Computed values

compound; system; functional; remark; direction-averaged optical permittivity
tetragonal Hf0.5Zr0.5O2:Al,P (P42/nmc, 3.12% Al and 3.12% P relative to all cations); stress-free, one quasi-random Hf15Zr15AlPO64 cell; LDA; "not checked against measurements; the cell is held, and may deform if free"; 5.27
monoclinic (P21/c) HfO2 with Al on 3.12% of the cation sites, Y on 3.12% of the cation sites and compensating vacancies on 1.56% of the O sites; stress-free, one quasi-random Hf30AlYO63 cell; PBEsol; not checked against measurements; 4.87
orthorhombic Pca2_1 HfO2 with Al and Sc on 3.12% and 3.12% of the cation sites and compensating V_O on 1.56% of the O sites; stress-free, one quasi-random Hf30AlScO63 cell; HSE06; not checked against measurements; 4.35
monoclinic P21/c ZrO2 co-doped with Mg (6.25%) and Ta (12.5%) on the cation sublattice; stress-free, one quasi-random Zr26Ta4Mg2O64 cell; LDA; not checked against measurements; 5.30